DFT results

## BrCl2Rb (space group R-3m)
r2SCAN results
atomic volume: 30.6 A^3/atom

## Ag3AuIn2 (space group Pm)
r2SCAN results
formation energy from the elements: -0.06 eV per atom